compound  symmetry  theory  modulus of rigidity [GPa]  modulus of elasticity [GPa]
rhombohedral BHf4N2  R-3m  DFT (r2SCAN)  137  337